Computed values

Crystal & Space group & System & Theory & Remark & Result \\
\hline
electron-induced loss of a singly charged chlorine cation from gas-phase GeCl$_{3}$(O$_{2}$CH) leaving neutral GeCl$_{2}$(O$_{2}$CH) and 2 free electrons & - & - & PBE0-D3(BJ)//ωB97X-D3(BJ) & not checked against measurements & reaction threshold energy from thermochemistry at 0 K 16.68 eV \\
loss of one H atom from adsorbed AlH$_{2}$Cl to the Ir(111) surface, leaving AlHCl* and H* & - & - & harmonic transition-state theory on rev-vdW-DF2 & this method missed its lab check on barriers & log10 of the fraction of gas-phase collisions with the surface that lead to reaction at 300 °C 0.0 \\
antipolar Pbca phase of Hf$_{0.5}$Zr$_{0.5}$O$_{2}$ with 3.12% of the cations replaced by Ga, another 3.12% by Sc and 1.56% of the O atoms removed for charge compensation & - & zero external stress, random alloy modelled by one Hf$_{15}$Zr$_{15}$GaScO$_{63}$ SQS & r²SCAN+rVV10 & - & effective coordination number of Sc 6.8; average bond length l$_{av}$ of Sc 2.175 Å; effective coordination number of O 3.4; average bond length l$_{av}$ of O 2.131 Å \\
the reaction Ti(CH3CH(CH3)OH)(CH3CH(CH3)O)2(NH2)* → Ti(CH3CH(CH3)O)2(NH2)* + CH3CH(CH3)OH* on N/Ti-terminated TiN(100) & - & - & optB88-vdW//rev-vdW-DF2 & this method puts whole depositions too far uphill & reaction energy relative to isolated adsorbed species, without coadsorbate interactions 0.45 eV \\
CaCo2Si2 & I4/mmm & r2SCAN structure & LAK & - & Fermi velocity averaged over the Fermi surface 5.83 ×10⁵ m/s \\
homogeneous gas-phase silylation step ZnCl$_{2}$ + SiHCl$_{3}$ → Zn(SiCl$_{3}$)Cl + HCl & - & - & r²SCAN-D4//ωB97X-D3(BJ) & not checked against measurements & enthalpy of activation at 298 K (singlet pathway, from separated reactants) 176.2 kJ/mol \\
bare W(110) surface & - & reaction SiH2(NEt2)2 → SiH2(NEt2)* + NEt2* (SiH2(NEt2)2 = bis(diethylamino)silane) at a full inhibitor layer of (dimethylamino)trimethylsilane (bound by SiMe3(NMe2) → SiC5H14N* + ½ H2; 2.0 per nm²), 1.48 nm² surface unit cell, gas-phase pressure of 10 Pa & transition-state theory on r²SCAN+rVV10 & not checked against measurements; from a constrained structure, not a true saddle; other bonds change too; the inhibitors move aside, over an unknown barrier; the top may be a constrained point on the way into the layer; with estimated vibrations & log10(net TOF / s⁻¹) at 150 °C, without competing reactions 0.8; log10(net TOF / s⁻¹) at 250 °C, without competing reactions 0.0; log10(net TOF / s⁻¹) at 350 °C, without competing reactions -0.6 \\
amorphous SiO$_{2}$ slab bearing 4.1 OH per square nanometer of surface & - & band of the O-H stretch of OH bonded to Si (2 modes per cell), 1.5 nm² supercell & r²SCAN+rVV10 & such values missed their lab check in r2SCAN+rVV10; one small patch, and a learned potential made the glass & lowest harmonic normal-mode frequency within the band 3837 cm^-1; position of the band's highest-lying mode in the harmonic approximation 3860 cm^-1; harmonic wavenumber for polarization perpendicular to the surface 3858 cm^-1; harmonic frequency for in-plane polarization 3840 cm^-1 \\
amorphous InGaZnO$_{4}$ generated with a cooling rate of 270 K/ps & - & O atom (bonded to 3 In and 1 Ga; 2.88 Å from the defect) at an O vacancy (charge +2; the missing O was bonded to 1 In, 1 Ga and 1 Zn; nearest metals In at 1.9 Å, Zn at 2.0 Å, Ga at 2.5 Å, Ga at 3.1 Å and Ga at 3.3 Å) & LAK on r²SCAN geometries & such values missed their lab check; a learned potential made the glass & ¹⁷O NMR quadrupolar coupling parameter C_Q 2.11 MHz \\
amorphous Al2O3 with 7.2 OH per nm² & - & surface O atom (bonded to 3 Al; 3.0 Å below the adsorbate-free surface's top heavy atom) beside reacted HI (split into I (with no bond to the surface) and H (on O)), coverage 0.90 per nm² & r²SCAN+rVV10 & one small patch, and a learned potential made the glass; the surface is metastable, as it has a lower form; other products may be lower & d$_{min}$(O–Al) 1.75 Å; length of the longest oxygen–aluminum bond 1.87 Å \\
Pt & Fm-3m & interstitial F diffusion & PBEsol on rescaled r²SCAN geometries & not checked against measurements; run without spin, though r2SCAN would give the crystal moments & classical energy barrier to three-dimensional migration (no ZPE) 0.73 eV; migration energy E$_{m}$ for three-dimensional diffusion including r2SCAN ZPE 0.72 eV \\
the gas-phase dissociative electron attachment e⁻ + OsF5 → OsF4 + F⁻ & - & - & ωB97M-V//ωB97X-D3(BJ) & not checked against measurements; a ground state's spin is unsure & reaction threshold energy from thermochemistry at 0 K -0.23 eV \\
CsCl-type YTl & - & DFT-r2SCAN optimised crystal structure & PBEsol & - & ρ₀ × λ, isotropic constant electron mean free path 18.6 ×10⁻¹⁶ Ω m² \\
OH adsorbed on Mo(110) precovered with 8.0 O per nm² & - & 1.12 nm² cell & optB88-vdW//rev-vdW-DF2 & the same calculation in rev-vdW-DF2 missed its lab check on clean surfaces & formation energy relative to H$_{2}$O(g) and H$_{2}$(g) -1.23 eV; change in E$_{ads}$ with respect to the pristine surface (positive = less strongly bound) 0.24 eV \\
titanium silicide TiSi$_{2}$ & Fddd & Sn substitutional on Si, a < b < c & r²SCAN + defect scattering theory & not checked against measurements & direction-averaged residual resistivity per atomic percent in the dilute limit 2.07 μΩ cm per at.%; a-axis residual resistivity per atomic percent in the dilute limit 1.92 μΩ cm per at.%; Δρ$_{0}$,b/c in the dilute limit 1.86 μΩ cm per at.%; dilute-limit defect resistivity per at.% for current along c 2.41 μΩ cm per at.% \\
gaseous InCl2(NC4H8)⁻ & - & doublet, anion of: dichloro(pyrrolidino)indium & ωB97X-D3(BJ) & - & In–Cl interatomic distance (central atom to ligand) 2.454 Å; d(In–N) 2.111 Å; angle between two In–Cl bonds 110 deg; θ$_{min}$(Cl–In–N) 103 deg; largest chlorine–indium–nitrogen bond angle 104 deg \\
stack of monoclinic HfO2(010) between W(110) electrodes & - & at interface 1 & HSE06 & one small model of the interface; this method failed its lab check & E$_{CBM}$(oxide) − E$_{F}$ 1.43 eV \\
I atom elimination from HfCl$_{3}$I upon gas-phase electron capture to leave the HfCl$_{3}$⁻ anion & - & - & B2GP-PLYP-D3(BJ)//ωB97X-D3(BJ) & not checked against measurements & reaction threshold energy from thermochemistry at 0 K 2.50 eV \\
interstitial H in amorphous In-Ga oxide (In:Ga = 1:5) & - & mean over sites & DD-PBE0 & a learned potential made the glass; not checked against measurements; some of its traps are shallow in r2SCAN, and may ionise in a larger cell & energy of a hydroxyl with two nearby trapped electrons relative to the hydride in charge state -1 -0.26 eV \\
orthorhombic GeSe & - & Sn substitutional on Ge & DD-RSH-CAM & - & closest tin–selenium distance, charge state 0 2.73 Å; tin displacement from the lattice site in the 0 charge state 0.20 Å \\
an isolated pair of neutral F and Sr atoms & - & lowest electronic state found, relative to the separate atoms & scalar-relativistic Hartree-Fock & not checked against measurements & interaction energy ΔE$_{int}$ at 0.45 Å 966.5 eV; interaction energy ΔE$_{int}$ at 0.5 Å 723.5 eV; interaction energy ΔE$_{int}$ at 0.6 Å 422.8 eV; interaction energy ΔE$_{int}$ at 0.7 Å 246.9 eV; interaction energy ΔE$_{int}$ at 0.8 Å 143.6 eV; interaction energy ΔE$_{int}$ at 0.9 Å 85.08 eV \\
hcp Ru & - & vacancy-mediated Cu diffusion on the Ru sublattice, path: the lowest for long-range travel & PBEsol & this method missed its lab check & migration barrier at a hydrostatic volumetric strain of -1.5% 2.167 eV; migration barrier at a hydrostatic volumetric strain of +1.5% 2.064 eV; diffusion barrier at -2% equibiaxial strain in the (001) plane 2.170 eV; diffusion barrier at +2% equibiaxial strain in the (001) plane 1.983 eV; minimum hopping barrier among orientations at ε = -1% under uniaxial stress σ ∥ [100] 2.090 eV; minimum hopping barrier among orientations at ε = +1% under uniaxial stress σ ∥ [100] 2.087 eV \\
periclase (MgO) & - & Cu substitutional on Mg, most stable configuration of each charge state & r2SCAN & not checked against measurements & triply degenerate eigenvalue of the elastic dipole tensor (q = -1, E$_{F}$ = E$_{v}$, > 0 for dilatation of the crystal) 4.6 eV \\
Ga vacancy near the amorphous HfO$_{2}$/amorphous InGa$_{3}$Zn$_{2}$O$_{8}$ interface & - & depth in a-InGa$_{3}$Zn$_{2}$O$_{8}$ = 3.0 Å, relative to interface 1 & HSE06 & one site in one model; the glass itself may hold the carrier; the defect moves or rebonds away from this site; includes a wider rearrangement of the stack; this method missed its lab check & trap energy E$_{T}$ − E$_{V}$ for the +3/+2 transition, with respect to the a-InGa$_{3}$Zn$_{2}$O$_{8}$ valence band 0.01 eV \\